Relaxed structures from a DFT study of these cases:
- a 2-atom Sb cluster on bare β-Si3N4(0001)
- a single Sb adatom on bare β-Si3N4(0001)
- a 3-atom Sb cluster on bare β-Si3N4(0001)
- a 4-atom Sb cluster on bare β-Si3N4(0001)
- a 5-atom Sb cluster on bare β-Si3N4(0001)
- a 6-atom Sb cluster on bare β-Si3N4(0001)

They can include metastable forms and reference structures, such as a clean host or a free molecule. Learned potentials proposed many of the starting structures, and made any amorphous part.

A slab (H18N60Sb4Si45, net moment 2 μB), relaxed in r2SCAN+rVV10 with the first 60 atoms held:
127
Lattice="13.1581 0 0 -6.5791 11.3953 0 0 0 25.8" pbc="T T F"
H 10.907 0.976 2
H 6.859 1.36 2
H 1.971 1.461 2
H 4.328 4.775 2
H 0.28 5.159 2
H 8.55 5.26 2
H -2.251 8.573 2
H 6.859 8.957 2
H 1.971 9.058 2
H 4.547 1.866 2.36
H -0.658 2.726 2.36
H 9.269 3.005 2.36
H -2.032 5.664 2.36
H 5.922 6.525 2.36
H 2.69 6.803 2.36
H 4.547 9.463 2.36
H -0.657 10.323 2.36
H -3.889 10.601 2.36
N 8.772 0 3.197
Si 10.487 0.212 3.197
Si 7.731 1.379 3.197
Si 1.52 2.207 3.197
N -0.204 2.392 3.197
N 4.609 2.426 3.197
N 8.752 2.779 3.197
N 2.193 3.798 3.197
Si 3.908 4.011 3.197
Si 1.152 5.177 3.197
Si 8.099 6.006 3.197
N -1.97 6.225 3.197
N 6.376 6.19 3.197
N 2.173 6.577 3.197
N -4.386 7.597 3.197
Si -2.672 7.809 3.197
Si 7.731 8.975 3.197
Si 1.52 9.804 3.197
N -0.204 9.989 3.197
N 4.609 10.023 3.197
N -4.406 10.375 3.197
N 4.386 0 4.649
N 10.985 1.02 4.649
N 1.97 1.372 4.649
N 6.782 1.406 4.649
Si 5.059 1.591 4.649
Si -1.152 2.42 4.649
Si 9.251 3.586 4.649
N -2.193 3.798 4.649
N 4.406 4.818 4.649
N 0.203 5.205 4.649
N 8.549 5.171 4.649
Si -1.52 5.39 4.649
Si 5.427 6.218 4.649
Si 2.672 7.384 4.649
N 4.386 7.597 4.649
N -2.173 8.617 4.649
N 1.97 8.969 4.649
N 6.782 9.003 4.649
Si 5.059 9.188 4.649
Si -1.152 10.017 4.649
Si -3.908 11.183 4.649
N 8.791 0.005 6.125
Si 10.522 0.187 6.082
Si 7.764 1.402 6.066
Si 1.478 2.192 6.108
N -0.233 2.368 6.108
N 4.658 2.431 6.117
N 8.731 2.822 6.109
N 2.201 3.787 6.127
Si 3.912 3.995 6.067
Si 1.161 5.172 6.058
Si 8.078 6.009 6.075
N -1.934 6.224 6.1
N 6.341 6.151 6.116
N 2.168 6.586 6.114
N 8.763 7.598 6.112
Si -2.666 7.79 6.1
Si 7.731 8.989 6.113
Si 1.512 9.815 6.086
N -0.21 9.996 6.089
N 4.641 9.997 6.12
N -4.412 10.403 6.113
N 10.932 1.039 7.546
N 6.819 1.319 7.537
N 0.211 5.103 7.495
N 8.616 5.241 7.534
N -2.23 8.65 7.533
N 2.001 9.009 7.531
Si -1.175 10.007 7.538
N 4.386 0.015 7.62
N 2.01 1.426 7.563
Si 5.115 1.566 7.564
Si -1.16 2.449 7.639
Si 9.241 3.616 7.632
N 10.946 3.809 7.573
N 4.327 4.814 7.568
Si -1.542 5.398 7.625
Si 2.66 7.415 7.58
N 4.37 7.566 7.649
N 6.815 8.96 7.576
Si 5.089 9.17 7.649
Si -3.919 11.213 7.579
Si 5.449 6.202 7.656
Si 10.45 0.003 8.794
Si 7.961 1.435 8.804
Si 3.804 3.789 8.785
Si 1.256 5.131 8.789
Si 7.997 6.215 8.781
N -0.178 9.986 8.918
N 4.673 2.412 9.025
N -0.237 2.465 9.018
N 8.747 2.812 9.027
N -1.843 6.244 9.015
N 6.401 6.164 9.027
N 1.991 6.617 9.026
Si -2.547 7.727 9.006
Si 1.507 9.769 9.007
N 4.583 9.982 9.036
N -4.442 10.424 9.015
Si 1.354 2.11 9.051
Si 7.728 9.009 9.086
N -4.312 7.615 9.239
N 2.187 3.783 9.3
N 2.203 11.39 9.256
Sb -1.092 9.264 10.643
Sb 2.061 0.241 10.725
Sb 1.686 7.866 10.749
Sb 4.761 1.154 10.807

A slab (H18N60Sb4Si45), relaxed in r2SCAN+rVV10 with the first 60 atoms held:
127
Lattice="13.1581 0 0 -6.5791 11.3953 0 0 0 25.8" pbc="T T F"
H 10.907 0.976 2
H 6.859 1.36 2
H 1.971 1.461 2
H 4.328 4.775 2
H 0.28 5.159 2
H 8.55 5.26 2
H -2.251 8.573 2
H 6.859 8.957 2
H 1.971 9.058 2
H 4.547 1.866 2.36
H -0.658 2.726 2.36
H 9.269 3.005 2.36
H -2.032 5.664 2.36
H 5.922 6.525 2.36
H 2.69 6.803 2.36
H 4.547 9.463 2.36
H -0.657 10.323 2.36
H -3.889 10.601 2.36
N 8.772 0 3.197
Si 10.487 0.212 3.197
Si 7.731 1.379 3.197
Si 1.52 2.207 3.197
N -0.204 2.392 3.197
N 4.609 2.426 3.197
N 8.752 2.779 3.197
N 2.193 3.798 3.197
Si 3.908 4.011 3.197
Si 1.152 5.177 3.197
Si 8.099 6.006 3.197
N -1.97 6.225 3.197
N 6.376 6.19 3.197
N 2.173 6.577 3.197
N -4.386 7.597 3.197
Si -2.672 7.809 3.197
Si 7.731 8.975 3.197
Si 1.52 9.804 3.197
N -0.204 9.989 3.197
N 4.609 10.023 3.197
N -4.406 10.375 3.197
N 4.386 0 4.649
N 10.985 1.02 4.649
N 1.97 1.372 4.649
N 6.782 1.406 4.649
Si 5.059 1.591 4.649
Si -1.152 2.42 4.649
Si 9.251 3.586 4.649
N -2.193 3.798 4.649
N 4.406 4.818 4.649
N 0.203 5.205 4.649
N 8.549 5.171 4.649
Si -1.52 5.39 4.649
Si 5.427 6.218 4.649
Si 2.672 7.384 4.649
N 4.386 7.597 4.649
N -2.173 8.617 4.649
N 1.97 8.969 4.649
N 6.782 9.003 4.649
Si 5.059 9.188 4.649
Si -1.152 10.017 4.649
Si -3.908 11.183 4.649
Si 10.493 0.187 6.067
Si 7.743 1.415 6.103
Si 1.488 2.206 6.077
N -0.228 2.354 6.11
N 4.615 2.415 6.109
N 8.74 2.815 6.103
N 2.174 3.797 6.129
Si 3.889 3.994 6.057
Si 1.149 5.217 6.116
Si 8.079 6.015 6.066
N -1.955 6.225 6.097
N 6.351 6.152 6.109
N 2.172 6.608 6.104
N -4.39 7.617 6.119
Si -2.662 7.799 6.114
Si 7.739 9.011 6.076
Si 1.499 9.806 6.06
N -0.234 9.96 6.125
N 4.64 10.015 6.103
N -4.413 10.429 6.127
N 2.182 11.393 6.125
N 10.915 1.039 7.518
N 4.313 4.815 7.525
N 8.617 5.234 7.516
Si -1.516 5.35 7.547
N 2.043 9.01 7.502
N 6.793 8.95 7.54
N 6.801 1.371 7.555
N 2.021 1.456 7.577
Si 5.096 1.574 7.567
Si -1.18 2.408 7.615
Si 9.242 3.592 7.628
N 10.96 3.786 7.554
N 0.209 5.183 7.563
Si 5.413 6.194 7.629
Si 2.692 7.36 7.635
N 4.404 7.588 7.58
N -2.213 8.593 7.611
Si 5.058 9.179 7.625
Si -1.186 9.987 7.606
N 4.388 0 7.669
Si -3.933 11.208 7.663
Si 10.444 0.038 8.788
Si 1.295 2.406 8.801
Si 3.74 3.86 8.774
Si 7.893 6.123 8.757
Si 7.935 9.026 8.784
Si 1.531 9.991 8.751
Si 7.745 1.583 9.036
N -0.288 2.376 9.043
N 4.629 2.466 9.009
N 8.75 2.865 9.029
N 6.314 6.076 9.036
N -2.002 6.171 8.967
N 2.209 6.611 9.022
N -0.106 9.959 8.975
N 4.566 10.005 9.011
N -4.405 10.384 9.049
Si 1.11 5.403 9.071
Si -2.662 7.736 9.082
N 8.786 0.076 9.244
N 8.712 7.558 9.195
N 2.132 3.826 9.302
Sb 5.733 1.848 10.733
Sb -0.991 5.588 10.708
Sb -0.387 10.411 11.021
Sb -2.1 8.267 11.515

A slab (H18N60Sb4Si45), relaxed in PBEsol with the first 60 atoms held:
127
Lattice="13.1581 0 0 -6.5791 11.3953 0 0 0 25.8" pbc="T T F"
H 10.907 0.976 2
H 6.859 1.36 2
H 1.971 1.461 2
H 4.328 4.775 2
H 0.28 5.159 2
H 8.55 5.26 2
H -2.251 8.573 2
H 6.859 8.957 2
H 1.971 9.058 2
H 4.547 1.866 2.36
H -0.658 2.726 2.36
H 9.269 3.005 2.36
H -2.032 5.664 2.36
H 5.922 6.525 2.36
H 2.69 6.803 2.36
H 4.547 9.463 2.36
H -0.657 10.323 2.36
H -3.889 10.601 2.36
N 8.772 0 3.197
Si 10.487 0.212 3.197
Si 7.731 1.379 3.197
Si 1.52 2.207 3.197
N -0.204 2.392 3.197
N 4.609 2.426 3.197
N 8.752 2.779 3.197
N 2.193 3.798 3.197
Si 3.908 4.011 3.197
Si 1.152 5.177 3.197
Si 8.099 6.006 3.197
N -1.97 6.225 3.197
N 6.376 6.19 3.197
N 2.173 6.577 3.197
N -4.386 7.597 3.197
Si -2.672 7.809 3.197
Si 7.731 8.975 3.197
Si 1.52 9.804 3.197
N -0.204 9.989 3.197
N 4.609 10.023 3.197
N -4.406 10.375 3.197
N 4.386 0 4.649
N 10.985 1.02 4.649
N 1.97 1.372 4.649
N 6.782 1.406 4.649
Si 5.059 1.591 4.649
Si -1.152 2.42 4.649
Si 9.251 3.586 4.649
N -2.193 3.798 4.649
N 4.406 4.818 4.649
N 0.203 5.205 4.649
N 8.549 5.171 4.649
Si -1.52 5.39 4.649
Si 5.427 6.218 4.649
Si 2.672 7.384 4.649
N 4.386 7.597 4.649
N -2.173 8.617 4.649
N 1.97 8.969 4.649
N 6.782 9.003 4.649
Si 5.059 9.188 4.649
Si -1.152 10.017 4.649
Si -3.908 11.183 4.649
Si 10.488 0.19 6.077
Si 7.731 1.391 6.113
Si 1.501 2.222 6.071
N -0.231 2.364 6.118
N 4.622 2.43 6.093
N 8.745 2.797 6.119
N 2.202 3.818 6.133
Si 3.932 4.02 6.14
Si 1.168 5.21 6.078
Si 8.075 6.014 6.08
N -1.926 6.213 6.119
N 6.347 6.161 6.137
N 2.171 6.626 6.131
N -4.384 7.606 6.12
Si -2.658 7.782 6.073
Si 7.737 8.997 6.079
Si 1.498 9.792 6.085
N -0.222 9.958 6.11
N 4.652 10.015 6.123
N -4.431 10.413 6.11
N 2.183 11.383 6.133
N 10.845 1.072 7.539
N 2.024 1.431 7.529
Si 5.052 1.541 7.523
N 0.224 5.118 7.54
N 8.655 5.231 7.484
N -2.221 8.629 7.531
N 6.79 1.386 7.563
Si -1.168 2.395 7.644
Si 9.25 3.602 7.593
N 10.963 3.792 7.646
Si -1.499 5.384 7.643
N 6.814 8.921 7.567
N 2.015 9.032 7.577
Si -1.153 10.003 7.619
Si -3.925 11.199 7.625
N -2.203 11.364 7.55
N 4.395 4.782 7.661
Si 5.437 6.202 7.665
Si 2.675 7.398 7.672
N 4.403 7.59 7.661
Si 5.075 9.195 7.66
Si 10.376 0.004 8.779
Si 1.307 2.349 8.765
Si 1.376 5.222 8.788
Si -2.644 7.607 8.808
Si -5.142 9.05 8.768
Si 1.343 10.024 8.798
N 4.541 2.31 8.951
Si 8.222 5.985 8.963
N 6.514 6.155 9.018
N 4.6 10.028 9.049
Si 7.609 1.516 9.117
N -0.275 2.307 9.067
N 8.596 2.924 9.072
Si 3.942 3.899 9.128
N -1.884 6.209 9.069
N 2.197 6.581 9.071
N -0.255 10.018 9.055
N -4.386 10.444 9.06
N 2.151 3.758 9.238
N 8.731 0.078 9.295
N -4.304 7.63 9.262
Sb 5.431 1.45 10.648
Sb 8.909 4.268 10.709
Sb 6.448 5.924 11.14
Sb 4.507 4.035 11.638

A slab (H18N60Sb4Si45), relaxed in rev-vdW-DF2 with the first 60 atoms held:
127
Lattice="13.1581 0 0 -6.5791 11.3953 0 0 0 25.8" pbc="T T F"
H 10.907 0.976 2
H 6.859 1.36 2
H 1.971 1.461 2
H 4.328 4.775 2
H 0.28 5.159 2
H 8.55 5.26 2
H -2.251 8.573 2
H 6.859 8.957 2
H 1.971 9.058 2
H 4.547 1.866 2.36
H -0.658 2.726 2.36
H 9.269 3.005 2.36
H -2.032 5.664 2.36
H 5.922 6.525 2.36
H 2.69 6.803 2.36
H 4.547 9.463 2.36
H -0.657 10.323 2.36
H -3.889 10.601 2.36
N 8.772 0 3.197
Si 10.487 0.212 3.197
Si 7.731 1.379 3.197
Si 1.52 2.207 3.197
N -0.204 2.392 3.197
N 4.609 2.426 3.197
N 8.752 2.779 3.197
N 2.193 3.798 3.197
Si 3.908 4.011 3.197
Si 1.152 5.177 3.197
Si 8.099 6.006 3.197
N -1.97 6.225 3.197
N 6.376 6.19 3.197
N 2.173 6.577 3.197
N -4.386 7.597 3.197
Si -2.672 7.809 3.197
Si 7.731 8.975 3.197
Si 1.52 9.804 3.197
N -0.204 9.989 3.197
N 4.609 10.023 3.197
N -4.406 10.375 3.197
N 4.386 0 4.649
N 10.985 1.02 4.649
N 1.97 1.372 4.649
N 6.782 1.406 4.649
Si 5.059 1.591 4.649
Si -1.152 2.42 4.649
Si 9.251 3.586 4.649
N -2.193 3.798 4.649
N 4.406 4.818 4.649
N 0.203 5.205 4.649
N 8.549 5.171 4.649
Si -1.52 5.39 4.649
Si 5.427 6.218 4.649
Si 2.672 7.384 4.649
N 4.386 7.597 4.649
N -2.173 8.617 4.649
N 1.97 8.969 4.649
N 6.782 9.003 4.649
Si 5.059 9.188 4.649
Si -1.152 10.017 4.649
Si -3.908 11.183 4.649
Si 10.489 0.188 6.083
Si 7.73 1.392 6.12
Si 1.499 2.222 6.077
N -0.234 2.364 6.125
N 4.625 2.428 6.099
N 8.744 2.799 6.124
N 2.201 3.818 6.133
Si 3.933 4.019 6.145
Si 1.167 5.212 6.085
Si 8.075 6.013 6.085
N -1.926 6.211 6.124
N 6.346 6.16 6.142
N 2.173 6.627 6.137
N -4.384 7.607 6.122
Si -2.656 7.781 6.079
Si 7.737 8.999 6.085
Si 1.496 9.79 6.09
N -0.225 9.959 6.116
N 4.653 10.012 6.131
N -4.427 10.414 6.117
N 2.183 11.382 6.133
N 2.016 1.434 7.542
Si 5.056 1.546 7.538
N 8.656 5.237 7.497
N -2.222 8.625 7.544
N 10.846 1.062 7.553
N 6.794 1.385 7.577
Si 9.244 3.605 7.604
N 0.226 5.123 7.551
N 6.822 8.923 7.58
N 2.014 9.034 7.587
Si -1.157 10 7.628
Si -3.926 11.206 7.636
N -2.201 11.368 7.562
Si -1.174 2.389 7.655
N 10.96 3.791 7.655
N 4.393 4.779 7.673
Si -1.498 5.383 7.652
Si 5.438 6.196 7.678
Si 2.675 7.401 7.683
N 4.405 7.589 7.671
Si 5.083 9.193 7.672
Si 10.392 0.008 8.814
Si 1.304 2.336 8.799
Si 1.358 5.23 8.822
Si -2.633 7.618 8.84
Si -5.152 9.062 8.803
Si 1.345 10.005 8.832
N 4.541 2.309 8.973
Si 8.218 5.983 8.982
N 6.511 6.154 9.038
Si 7.612 1.514 9.137
N -0.283 2.305 9.085
N 8.594 2.926 9.09
Si 3.94 3.9 9.148
N -1.885 6.208 9.083
N 2.198 6.583 9.087
N -0.259 10.013 9.069
N 4.608 10.021 9.068
N -4.381 10.454 9.078
N 8.736 0.067 9.311
N 2.141 3.759 9.251
N -4.304 7.634 9.272
Sb 5.427 1.432 10.686
Sb 8.924 4.277 10.744
Sb 6.426 5.971 11.183
Sb 4.475 4.052 11.675

A slab (H18N60Sb4Si45), relaxed in PBEsol with the first 60 atoms held:
127
Lattice="13.1581 0 0 -6.5791 11.3953 0 0 0 25.8" pbc="T T F"
H 10.907 0.976 2
H 6.859 1.36 2
H 1.971 1.461 2
H 4.328 4.775 2
H 0.28 5.159 2
H 8.55 5.26 2
H -2.251 8.573 2
H 6.859 8.957 2
H 1.971 9.058 2
H 4.547 1.866 2.36
H -0.658 2.726 2.36
H 9.269 3.005 2.36
H -2.032 5.664 2.36
H 5.922 6.525 2.36
H 2.69 6.803 2.36
H 4.547 9.463 2.36
H -0.657 10.323 2.36
H -3.889 10.601 2.36
N 8.772 0 3.197
Si 10.487 0.212 3.197
Si 7.731 1.379 3.197
Si 1.52 2.207 3.197
N -0.204 2.392 3.197
N 4.609 2.426 3.197
N 8.752 2.779 3.197
N 2.193 3.798 3.197
Si 3.908 4.011 3.197
Si 1.152 5.177 3.197
Si 8.099 6.006 3.197
N -1.97 6.225 3.197
N 6.376 6.19 3.197
N 2.173 6.577 3.197
N -4.386 7.597 3.197
Si -2.672 7.809 3.197
Si 7.731 8.975 3.197
Si 1.52 9.804 3.197
N -0.204 9.989 3.197
N 4.609 10.023 3.197
N -4.406 10.375 3.197
N 4.386 0 4.649
N 10.985 1.02 4.649
N 1.97 1.372 4.649
N 6.782 1.406 4.649
Si 5.059 1.591 4.649
Si -1.152 2.42 4.649
Si 9.251 3.586 4.649
N -2.193 3.798 4.649
N 4.406 4.818 4.649
N 0.203 5.205 4.649
N 8.549 5.171 4.649
Si -1.52 5.39 4.649
Si 5.427 6.218 4.649
Si 2.672 7.384 4.649
N 4.386 7.597 4.649
N -2.173 8.617 4.649
N 1.97 8.969 4.649
N 6.782 9.003 4.649
Si 5.059 9.188 4.649
Si -1.152 10.017 4.649
Si -3.908 11.183 4.649
Si 10.494 0.193 6.079
Si 7.734 1.39 6.105
Si 1.499 2.211 6.079
N -0.23 2.356 6.119
N 4.625 2.421 6.111
N 8.749 2.796 6.111
N 2.186 3.808 6.129
Si 3.915 4.002 6.105
Si 1.161 5.206 6.082
Si 8.088 6.003 6.105
N -1.925 6.213 6.123
N 6.363 6.179 6.111
N 2.161 6.622 6.123
N -4.375 7.598 6.129
Si -2.652 7.787 6.082
Si 7.744 8.992 6.079
Si 1.49 9.798 6.082
N -0.236 9.955 6.123
N 4.654 10.018 6.119
N -4.424 10.417 6.119
N 2.188 11.385 6.13
N 4.384 0.003 7.624
N 10.88 1.055 7.551
N 2.052 1.445 7.551
N 6.806 1.374 7.554
Si 5.071 1.586 7.583
Si -1.156 2.403 7.646
Si 9.249 3.599 7.583
N 10.964 3.796 7.624
N 4.365 4.814 7.554
N 0.232 5.13 7.559
N 8.565 5.207 7.554
Si -1.501 5.385 7.649
Si 5.416 6.211 7.583
Si 2.666 7.403 7.649
N 4.389 7.597 7.624
N -2.253 8.629 7.559
N 6.804 8.896 7.551
N 2.02 9.032 7.559
Si 5.076 9.193 7.646
Si -1.165 10.003 7.649
Si -3.92 11.195 7.646
Si 1.36 2.401 8.777
Si 1.395 5.237 8.801
Si -2.741 7.569 8.801
Si -5.18 9.017 8.777
Si 1.346 9.985 8.801
Si 3.82 11.372 8.777
N 4.687 2.453 9.039
N 8.69 2.833 9.039
N 6.359 6.11 9.039
Si 7.663 1.458 9.082
N -0.229 2.383 9.054
Si 4.01 4.03 9.082
Si 8.064 5.907 9.082
N -1.945 6.19 9.067
N 2.191 6.616 9.067
N -0.246 9.985 9.067
N 4.63 10.006 9.054
N -4.402 10.402 9.054
N 8.755 0.025 9.29
N 2.223 3.8 9.29
N 8.758 7.569 9.29
Sb 5.617 1.506 10.685
Sb 9.045 4.112 10.685
Sb 5.074 5.777 10.685
Sb 6.579 3.798 12.104

A slab (H18N60Sb4Si45), relaxed in rev-vdW-DF2 with the first 60 atoms held:
127
Lattice="13.1581 0 0 -6.5791 11.3953 0 0 0 25.8" pbc="T T F"
H 10.907 0.976 2
H 6.859 1.36 2
H 1.971 1.461 2
H 4.328 4.775 2
H 0.28 5.159 2
H 8.55 5.26 2
H -2.251 8.573 2
H 6.859 8.957 2
H 1.971 9.058 2
H 4.547 1.866 2.36
H -0.658 2.726 2.36
H 9.269 3.005 2.36
H -2.032 5.664 2.36
H 5.922 6.525 2.36
H 2.69 6.803 2.36
H 4.547 9.463 2.36
H -0.657 10.323 2.36
H -3.889 10.601 2.36
N 8.772 0 3.197
Si 10.487 0.212 3.197
Si 7.731 1.379 3.197
Si 1.52 2.207 3.197
N -0.204 2.392 3.197
N 4.609 2.426 3.197
N 8.752 2.779 3.197
N 2.193 3.798 3.197
Si 3.908 4.011 3.197
Si 1.152 5.177 3.197
Si 8.099 6.006 3.197
N -1.97 6.225 3.197
N 6.376 6.19 3.197
N 2.173 6.577 3.197
N -4.386 7.597 3.197
Si -2.672 7.809 3.197
Si 7.731 8.975 3.197
Si 1.52 9.804 3.197
N -0.204 9.989 3.197
N 4.609 10.023 3.197
N -4.406 10.375 3.197
N 4.386 0 4.649
N 10.985 1.02 4.649
N 1.97 1.372 4.649
N 6.782 1.406 4.649
Si 5.059 1.591 4.649
Si -1.152 2.42 4.649
Si 9.251 3.586 4.649
N -2.193 3.798 4.649
N 4.406 4.818 4.649
N 0.203 5.205 4.649
N 8.549 5.171 4.649
Si -1.52 5.39 4.649
Si 5.427 6.218 4.649
Si 2.672 7.384 4.649
N 4.386 7.597 4.649
N -2.173 8.617 4.649
N 1.97 8.969 4.649
N 6.782 9.003 4.649
Si 5.059 9.188 4.649
Si -1.152 10.017 4.649
Si -3.908 11.183 4.649
Si 10.495 0.192 6.085
Si 7.733 1.391 6.111
Si 1.497 2.21 6.085
N -0.233 2.357 6.126
N 4.628 2.42 6.116
N 8.748 2.798 6.116
N 2.186 3.808 6.131
Si 3.917 4.003 6.111
Si 1.161 5.208 6.087
Si 8.087 6.002 6.111
N -1.925 6.21 6.129
N 6.361 6.177 6.116
N 2.163 6.624 6.129
N -4.374 7.598 6.131
Si -2.649 7.786 6.087
Si 7.744 8.993 6.085
Si 1.488 9.797 6.087
N -0.239 9.957 6.129
N 4.654 10.015 6.126
N -4.422 10.419 6.126
N 2.188 11.384 6.131
N 4.385 0.006 7.635
N 10.88 1.046 7.565
N 2.045 1.45 7.565
N 6.809 1.373 7.568
Si 5.075 1.59 7.595
Si 9.243 3.601 7.595
N 10.961 3.795 7.635
N 4.363 4.812 7.568
N 0.236 5.129 7.57
N 8.564 5.211 7.568
Si 5.418 6.205 7.595
N 4.391 7.595 7.635
N -2.255 8.627 7.57
N 6.812 8.9 7.565
N 2.019 9.035 7.57
Si -1.162 2.398 7.657
Si -1.498 5.383 7.658
Si 2.666 7.407 7.658
Si 5.083 9.19 7.657
Si -1.168 10.001 7.658
Si -3.922 11.203 7.657
Si 1.355 2.387 8.813
Si 1.377 5.245 8.835
Si -2.725 7.58 8.835
Si -5.19 9.028 8.813
Si 1.348 9.966 8.835
Si 3.834 11.376 8.813
Si 7.663 1.457 9.103
N -0.238 2.382 9.072
N 4.685 2.452 9.056
N 8.692 2.832 9.056
Si 4.009 4.031 9.103
Si 8.065 5.908 9.103
N 6.359 6.112 9.056
N -1.939 6.19 9.081
N 2.187 6.621 9.081
N -0.249 9.979 9.081
N 4.636 9.998 9.072
N -4.398 10.411 9.072
N 8.759 0.017 9.304
N 2.214 3.802 9.304
N 8.764 7.577 9.304
Sb 5.609 1.485 10.719
Sb 9.067 4.115 10.719
Sb 5.06 5.794 10.719
Sb 6.579 3.798 12.162

A slab (H18N60Sb5Si45, net moment 1 μB), relaxed in r2SCAN+rVV10 with the first 60 atoms held:
128
Lattice="13.1581 0 0 -6.5791 11.3953 0 0 0 25.8" pbc="T T F"
H 10.907 0.976 2
H 6.859 1.36 2
H 1.971 1.461 2
H 4.328 4.775 2
H 0.28 5.159 2
H 8.55 5.26 2
H -2.251 8.573 2
H 6.859 8.957 2
H 1.971 9.058 2
H 4.547 1.866 2.36
H -0.658 2.726 2.36
H 9.269 3.005 2.36
H -2.032 5.664 2.36
H 5.922 6.525 2.36
H 2.69 6.803 2.36
H 4.547 9.463 2.36
H -0.657 10.323 2.36
H -3.889 10.601 2.36
N 8.772 0 3.197
Si 10.487 0.212 3.197
Si 7.731 1.379 3.197
Si 1.52 2.207 3.197
N -0.204 2.392 3.197
N 4.609 2.426 3.197
N 8.752 2.779 3.197
N 2.193 3.798 3.197
Si 3.908 4.011 3.197
Si 1.152 5.177 3.197
Si 8.099 6.006 3.197
N -1.97 6.225 3.197
N 6.376 6.19 3.197
N 2.173 6.577 3.197
N -4.386 7.597 3.197
Si -2.672 7.809 3.197
Si 7.731 8.975 3.197
Si 1.52 9.804 3.197
N -0.204 9.989 3.197
N 4.609 10.023 3.197
N -4.406 10.375 3.197
N 4.386 0 4.649
N 10.985 1.02 4.649
N 1.97 1.372 4.649
N 6.782 1.406 4.649
Si 5.059 1.591 4.649
Si -1.152 2.42 4.649
Si 9.251 3.586 4.649
N -2.193 3.798 4.649
N 4.406 4.818 4.649
N 0.203 5.205 4.649
N 8.549 5.171 4.649
Si -1.52 5.39 4.649
Si 5.427 6.218 4.649
Si 2.672 7.384 4.649
N 4.386 7.597 4.649
N -2.173 8.617 4.649
N 1.97 8.969 4.649
N 6.782 9.003 4.649
Si 5.059 9.188 4.649
Si -1.152 10.017 4.649
Si -3.908 11.183 4.649
Si -2.689 7.804 6.049
Si 10.495 0.19 6.097
Si 7.738 1.386 6.067
Si 1.506 2.198 6.105
N -0.226 2.371 6.106
N 4.662 2.422 6.113
N 8.746 2.796 6.106
N 2.205 3.781 6.119
Si 3.926 3.997 6.084
Si 1.178 5.186 6.096
Si 8.047 6.004 6.104
N -1.952 6.236 6.087
N 6.331 6.158 6.124
N 2.157 6.613 6.113
N 8.764 7.591 6.118
Si 7.733 8.988 6.091
Si 1.507 9.786 6.083
N -0.22 9.959 6.109
N 4.627 10.009 6.12
N -4.397 10.383 6.096
N 2.184 11.391 6.131
N 10.897 1.044 7.543
Si 9.241 3.653 7.543
N 0.206 5.069 7.511
N 8.603 5.232 7.541
Si -1.467 5.385 7.519
N -2.267 8.67 7.502
N 6.795 8.943 7.528
N 4.409 0.015 7.592
N 1.962 1.369 7.553
N 6.826 1.375 7.563
Si 5.064 1.617 7.646
Si -1.186 2.419 7.558
N 10.951 3.821 7.616
N 4.307 4.833 7.561
N 2.058 9.022 7.558
Si 5.067 9.144 7.594
Si -1.146 10.022 7.622
Si -3.88 11.183 7.566
Si 5.431 6.191 7.688
Si 2.638 7.331 7.681
N 4.367 7.578 7.669
Si -2.819 7.673 8.726
Si 7.968 1.408 8.791
Si 3.746 3.786 8.785
Si 1.37 9.967 8.776
N -1.84 6.36 8.901
Si 1.431 2.093 9.05
N -0.265 2.304 8.99
N 4.58 2.422 9.031
N 8.74 2.847 9.012
Si 1.103 5.189 9.017
N 6.394 6.148 9.042
N 2.061 6.526 9.02
Si 7.714 8.953 8.995
N -0.216 10.001 9.023
N 4.745 10.081 9.027
N -4.366 10.306 8.957
Si 10.608 0.228 9.055
Si 8.013 5.905 9.067
N 8.81 0.006 9.27
N 2.103 3.728 9.269
N 8.768 7.556 9.27
Sb 1.802 0.055 10.69
Sb 11.816 1.826 10.724
Sb 9.218 4.1 10.728
Sb -1.243 5.454 10.681
Sb 5.948 9.676 10.731
